{"compound": "K2UO4", "space_group": "I4/mmm", "method": "r2SCAN", "density [g/cm³]": 5.08, "energy above competing phases [meV/atom]": -65, "cohesive energy [eV/atom]": 5.50}
{"compound": "BeCN2", "space_group": "Fmm2", "method": "r2SCAN, of the electrons alone, at long wavelengths", "refractive index": 1.742, "birefringence": 0.638}
{"compound": "Cs2K8U5O20", "space_group": "Pmmn", "method": "HSE06", "theoretical band gap [eV]": 3.78}
{"compound": "Sc6Rh30Ge19", "space_group": "Pm", "method": "r2SCAN", "net magnetic moment [μB per atom]": 0.00}